Calculated properties

(201)-oriented Rb3ReO5 surface (P-421m) by r2SCAN => surface energy 0.3 J/m²
(201)-oriented ZrNb9 surface (P4/m) by r2SCAN => surface energy 2.3 J/m²